Compound, System, Method, Cr–O distance (4th nearest O atom) [Å], k_stretch(Cr–O) for the 4th nearest O [eV/Å²], Cr–O distance (5th nearest O atom) [Å], k_stretch(Cr–O) for the 5th nearest O [eV/Å²], Cr–O distance (6th nearest O atom) [Å], k_stretch(Cr–O) for the 6th nearest O [eV/Å²]
m-HfO2, "Hf-site Cr, charge state -1, 3 unpaired electrons", DFT-PBEsol, 2.07, 1.2, 2.14, -0.2, 2.20, -1.3